Simulation summary

- Nb4Sc in C2/m, no. 12: MACE-MPA-0 (machine-learned potential) lowest Γ-point phonon frequency excluding acoustic modes (imaginary reported as negative) 68.94 cm-1
- AgTa4 in I4/m, no. 87: r2SCAN+SOC electronic DOS in a window of about ±0.2 eV centered on the Fermi energy 0.803 states/eV per atom
- PdF3 (palladium trifluoride) in R-3c, no. 167, +3.6% biaxial strain in (10-10), no Poisson relaxation: GGA-PBEsol electronic DOS in a window of about ±0.2 eV centered on the Fermi energy 0.687 states/eV per atom, energy difference ΔE with respect to the unstrained lattice 7.670 meV per atom, mean in-plane stress σ∥ (positive = tensile) 3.348 GPa
- Ga2Se2Te in R3m, no. 160, cell parameters taken from Sb2Se2Te: DFT-LDA computed energy gap 0.00 eV
- NiCs2Cl5 in P4/mmm, no. 123: GGA-PBEsol ΔEf -1.39 eV per atom
- MoCuSe4 in P-1, no. 2, P-1-type order, 67% pairs of dissimilar atoms: r2SCAN meta-GGA (remark: doubtful: a label or description may not fit the structure that was computed) V/N 20.0 Å³/atom
- WO3 in P21/c: r2SCAN meta-GGA cell parameter a 5.300 Å, c-axis lattice parameter 7.720 Å, mass density 7.228 g/cm^3, angle β between the conventional lattice vectors a and c 91.48 deg; vs experiment: WO3 (triclinic, P-1): density = 7.16 g/cm³
- Mg3HgZnS5 in R3m: DFT-LDA (remark: doubtful: it includes the strain energy of another functional's geometry) ΔEf -1.22 eV per atom
- PtCo2PdGe2 in Amm2, no. 38, under an applied pressure of 1.5 GPa: HSE06 hybrid DFT net magnetization 0.00 μB per atom
- Sr2Ti2O5 in P4/mmm: SevenNet-l3i5 (machine-learned potential) V/N 13.4 Å³/atom
- Cr2PdTe4 in C2/m, no. 12: GGA-PBEsol (remark: not the ground state) electronic DOS in a window of about ±0.2 eV centered on the Fermi energy 0.512 states/eV per atom, spin polarization near EF 19.43 %, largest local spin magnetic moment μ_spin 2.840 μ_B
- Al2Te2S3 in C2/m: PBEsol+D3 (remark: doubtful: it relaxed to a cell whose proportions differ from the given one's by over 8%) ΔEf -0.61 eV per atom